{"compound": "HgSnSe", "space_group": "Cmme, no. 67", "system": "neutral Sn-site vacancy (V(Sn)), 24-atom supercell, referenced to the pure elements", "method": "TM", "remark": "doubtful: it includes the strain energy of another functional's geometry", "defect formation enthalpy ΔHf [eV]": 1.1}
{"compound": "Hf4InC2As", "space_group": "P-6m2, no. 187", "system": "neutral C-on-As antisite defect (C(As)), 32-atom supercell, referenced to the pure elements", "method": "SCAN+rVV10", "remark": "doubtful: it includes the strain energy of another functional's geometry", "defect formation enthalpy ΔHf [eV]": 3.1}